[PET-MAD-S 1.6+D3(BJ) (machine-learned potential)] BiSbSeTe2 (R3m), sheet, 2 layers: cleavage energy = 0.38 J/m²
[PBE+D3(BJ)] rhombohedral antimony selenide, freestanding sheet, 2 monolayers: cleavage energy = 0.42 J/m²